Computed values

compound	space group	system	theory	remark	result
a-InGaZnO₄ at a low density of 4.75 g/cm³	-	In atom (with a share of the trapped electrons; neighbours O at 2.24, 2.25, 2.44 and 2.63 Å; nearest metal Ga at 3.15 Å; 3.74 Å from the defect) at an O vacancy holding one H (charge -1; as H on metal; the missing O was bonded to 2 In and 1 Ga; nearest metals Ga at 1.7 Å, In at 2.6 Å, Ga at 3.2 Å, Zn at 3.3 Å and In at 3.5 Å)	DFT (r2SCAN)	not checked against measurements; a learned potential made the glass; it may ionize in a larger cell; metals trap two of the electrons, and in HSE06 such forms are almost never as stable as charge +1; without the cell's charged background, about 0.2 eV higher per unit of positive charge; with the core hole its sign may differ	ΔE_B(In 1s, initial state) with respect to the pristine-film In average -0.57 eV; initial-state In 1s core-level shift (CLS) from the same atom's binding energy in the pristine structure -0.60 eV
the reaction SiF* → F* + Si* on W(110)	-	-	optB88-vdW//rev-vdW-DF2	not checked against measurements	reaction energy for separately adsorbed reactants and products 0.30 eV
free pair of neutral beryllium and silver atoms	-	lowest state found, positive when the dipole vector (− to +) points toward Ag	scalar-relativistic r2SCAN	-	dipole moment function μ(R) at R = 0.125 Å 0.37 D; dipole moment function μ(R) at R = 0.15 Å 0.37 D; dipole moment function μ(R) at R = 0.2 Å 0.45 D; dipole moment function μ(R) at R = 0.25 Å -1.00 D; dipole moment function μ(R) at R = 0.3 Å -1.03 D; dipole moment function μ(R) at R = 0.35 Å -1.23 D
Pb-doped orthorhombic Pbcn HfO₂ with 9.38% of cation sites doped and charge-compensating O vacancies on 4.69% of O sites	-	σ = 0, single SQS configuration, Hf₂₉Pb₃O₆₁	DFT (r2SCAN)	not checked against measurements	shortest cell edge in the pseudocubic setting 4.944 angstrom; intermediate-length cell edge in the pseudocubic setting 5.246 angstrom; maximum pseudocubic lattice parameter 5.715 angstrom
NH₂/NH-terminated amorphous Si₃N₄ (4.3 NH₂/nm², 4.3 NH/nm²)	-	reaction N-H* + Hf(OiPr)4 → N-Hf(OiPr)3* + iPrOH (Hf(OiPr)4 = tetraisopropoxohafnium) at a full inhibitor layer of acetylacetone (enol) (bound by Hacac + NH2* → C5H7O2* + NH3; 3.4 per nm²), cell footprint 1.16 nm², gas pressure set to 10 Pa	transition-state theory on HSE06-D3(BJ)//r2SCAN+rVV10	not checked against measurements; from a constrained structure, not a true saddle; its edge-sharing tetrahedra may be unusually reactive; one patch of a glass that a learned potential made; the slab has a lower form; with estimated vibrations	log10 of the reaction probability per surface collision at 250 °C -53.2
amorphous indium gallium zinc oxide with an atomic ratio of In:Ga:Zn = 1:3:6	-	O atom (bonded to 1 In and 2 Zn; 2.99 Å from the defect) at an O vacancy holding two H (charge 0; as two H on metals; the missing O was bonded to 1 Ga and 3 Zn; nearest metals Zn at 2.0 Å, Zn at 2.1 Å, Ga at 2.6 Å, Zn at 2.8 Å and Zn at 3.3 Å)	LAK on r2SCAN geometries	such values missed their lab check; a learned potential made the glass	electric quadrupole coupling constant C_Q of the O-17 nucleus 4.91 MHz
(O₂)_i in amorphous In–Ga–Zn–O (In:Ga:Zn = 3:1:1)	-	at a site next to a void, relaxing in charge state 0 to triplet O₂ with one O–In bond of 2.59 Å and the other O not bonded to any metal	HSE06 (relaxed in HSE06)	a learned potential made the glass; not checked against measurements, and a related check on crystals missed; one site in one model; includes a lasting rearrangement of the glass	effective Hubbard correlation energy U of the defect 0.39 eV
vacancy-compensated Fe-doped Pca2₁ ZrO₂, Fe on 18.8% of cation sites and vacancies on 4.69% of O sites	-	stress-free, one Zr₂₆Fe₆O₆₁ SQS, homogeneous ferroelectric reversal along the tetragonal-mediated path	DFT (r2SCAN)	the same calculation in r2SCAN+rVV10 missed its lab check; includes an atom's hop to another site; probably an upper bound; an electronic state is unsure; real films switch at far lower fields	E_c (intrinsic, max. path slope, forward) 9.4 MV/cm; intrinsic coercive field from max. dE/dP along the path, backward switching 16.1 MV/cm
the gas-phase dissociative ionization e⁻ + BMeF2 → BF2 + CH3⁺ + 2 e⁻	-	-	ωB97M-V//ωB97X-D3(BJ)	not checked against measurements	thermodynamic threshold (T = 0 K) 14.50 eV
amorphous indium gallium zinc oxide with an atomic ratio of In:Ga:Zn = 1:1:4	-	Zn atom (bonded to 4 O; 3.39 Å from the defect) at interstitial H (charge +1; as a hydroxyl; nearest metals Zn at 2.3 Å, Zn at 2.4 Å, Zn at 2.5 Å, Zn at 2.6 Å and In at 2.7 Å)	DFT (r2SCAN)	such values missed their lab check; a learned potential made the glass	⁶⁷Zn NMR quadrupolar coupling parameter C_Q 19.4 MHz; EFG asymmetry parameter η 0.45
SiI₃OH adsorbate on a Mo/Si-terminated (110) slab of tetragonal MoSi₂	-	-	r2SCAN+rVV10//rev-vdW-DF2	the same calculation in rev-vdW-DF2 missed its lab check	adsorbate binding energy (negative = attractive) -2.90 eV; energy of formation from H₂O(g), SiH₄(g), HI(g) and H₂(g) -5.85 eV
adlayer of dmap on Si-terminated NiSi2(111)	-	1.54 nm² cell, dmap: 1-dimethylamino-2-propoxide	RPBE//rev-vdW-DF2	not checked against measurements	⟨ΔE_f⟩ per adsorbate at 0.7 nm⁻² vs. CH₄(g), H₂O(g), NH₃(g), H₂(g) 5.06 eV; ⟨ΔE_f⟩ per adsorbate at 1.3 nm⁻² vs. CH₄(g), H₂O(g), NH₃(g), H₂(g) 5.11 eV; ⟨ΔE_f⟩ per adsorbate at 2.0 nm⁻² vs. CH₄(g), H₂O(g), NH₃(g), H₂(g) 5.15 eV; ⟨ΔE_f⟩ per adsorbate at 2.6 nm⁻² vs. CH₄(g), H₂O(g), NH₃(g), H₂(g) 5.32 eV; ⟨ΔE_f⟩ per adsorbate at 3.3 nm⁻² vs. CH₄(g), H₂O(g), NH₃(g), H₂(g) 5.53 eV; ⟨ΔE_f⟩ per adsorbate at 3.9 nm⁻² vs. CH₄(g), H₂O(g), NH₃(g), H₂(g) 5.89 eV
amorphous indium gallium zinc oxide with an atomic ratio of In:Ga:Zn = 2:2:1	-	O atom (bonded to 2 In and 1 Zn; 3.34 Å from the defect) at interstitial H (charge -1; as H on metal; nearest metals In at 1.7 Å, In at 3.1 Å, In at 3.2 Å, Ga at 3.4 Å and Ga at 3.5 Å)	HSE06 on r2SCAN geometries	such values missed their lab check; a learned potential made the glass; usually not the lowest form at this charge; includes a lasting rearrangement of the glass	electric quadrupole coupling constant C_Q of the O-17 nucleus 5.18 MHz
amorphous TiO2 with 4.1 OH per nm²	-	reaction O-H* + MoCl5 → O-MoCl4* + HCl at a full inhibitor layer of trimethoxy(propyl)silane (bound by Si(nPr)(OMe)3 + H* → SiC5H13O2* + CH4O; 2.0 per nm²), less one molecule per cell,, 1.46 nm² cell	r2SCAN+rVV10	one patch of a glass that a learned potential made	reacting H-Cl distance at the transition state 1.50 angstrom; reacting Mo-O distance at the transition state 1.90 angstrom; reacting O-H distance at the transition state 1.27 angstrom; reacting Mo-Cl distance at the transition state 2.68 angstrom
H₃O⁺-mediated Si–O bond hydrolysis in SiF₃–OSi(OH)₃ (SiO₂ cluster model) in aqueous solution	-	with 3 extra explicit water molecules and 1 M etchant, via an associative route	DLPNO-CCSD(T)/CBS//B3LYP-D4 plus ωB97M-V/SMD solvation	this method missed its lab check; probably too high, as the hydronium must stay beside the bond	ΔG‡ at 25 °C (maximum rise in G from the reactants or any prior minimum) 83.1 kJ mol⁻¹; log10 of the Eyring rate constant per bond (s⁻¹) at 25 °C and 1 M etchant -1.8
Gd-substituted m-phase Hf₀.₅Zr₀.₅O₂ (P21/c) with a Gd cation fraction of 6.25% and a compensating O-vacancy fraction of 1.56%	-	epitaxial constraint: polar phase (111), biaxial strain +3%, orientation of lowest energy for this phase, 1 SQS, Hf₁₅Zr₁₅Gd₂O₆₃	r2SCAN+rVV10	-	volume per cation site 34.50 Å^3; average biaxial film stress σ_f (compressive negative) -0.1 GPa
Al(Me-amd)(CH3) adsorbed on Ni(111)	-	Me-amd: N,N'-dimethylacetamidinate	rev-vdW-DF2	-	r(C–C) within the adsorbate 1.51 angstrom
Ru₂Si	Pnma	Si_Ru defect, Ru 4c site with nearest-neighbor Si at 2.44 Å	RPBE + defect scattering theory	not checked against measurements	orientationally averaged specific residual resistivity (dilute limit) 58.0 μΩ cm per at.%
PtYP	P6̄m2	r2SCAN-optimized geometry	LAK	-	Fermi velocity averaged over the Fermi surface 6.41 ×10⁵ m/s
zinc-blende SiGe	-	V_Si-B_Ge pair, atomically ordered alloy, net magnetization 1 μB/cell (q = 0), 2 μB/cell (q = -1)	DFT (r2SCAN)	the spin is unsure; such values missed their lab check	emission linewidth at 0 K for electron capture by the 0 charge state 0.08 eV; emission bandwidth at 0 K for hole capture by a center of charge -1 0.03 eV
vacancy-compensated Mg-doped Pca2₁ ZrO₂, Mg on 3.12% of cation sites and vacancies on 1.56% of O sites	-	one Zr₃₁MgO₆₃ quasi-random supercell as a single-domain (001) film, equibiaxial strain of +2%, Voigt axes set with 1 on the long axis and 3 on the polarization vector counted from the fluorite structure	DFT (LDA)	not checked against measurements	e33 -2.16 C/m²; e31 -2.08 C/m²; e32 -1.87 C/m²; e15 -0.41 C/m²; e24 0.61 C/m²
a-Al₂O₃ with an OH site density of 7.2 sites/nm²	-	tetrakis(ethylmethylamido)hafnium adsorbed, supercell area of 2.22 nm²	transition-state theory on HSE06-D3(BJ)//r2SCAN+rVV10	not checked against measurements; includes a surface proton's move; one patch of a glass that a learned potential made; the slab has a lower form	k_B T² d ln k_des/dT for molecular desorption at 250 °C 1.50 eV; log10 of the rate coefficient for molecular desorption in s⁻¹ at 150 °C 4.5; log10 of the rate coefficient for molecular desorption in s⁻¹ at 250 °C 7.9; log10 of the rate coefficient for molecular desorption in s⁻¹ at 350 °C 10.2; log10 of the rate coefficient for molecular desorption in s⁻¹ at 450 °C 11.9
silicon-doped ZrO₂, antipolar orthorhombic phase (Pbca), dopant concentration 6.25% of cation sites	-	epitaxial constraint: polar phase (111), biaxial strain -1%, orientation of lowest energy for this phase, 1 SQS, Zr₃₀Si₂O₆₄	r2SCAN+rVV10	-	volume per cation site 33.07 Å^3; average biaxial film stress σ_f (compressive negative) -1.5 GPa
zincblende Al₀.₇₅Sc₀.₂₅N with 8.33% La cation substitution	-	σ = 0, single SQS configuration, Al₃₂Sc₁₂La₄N₄₈	DFT (LDA)	not checked against measurements	energy relative to the wurtzite-type (B4) structure 101.0 meV per formula unit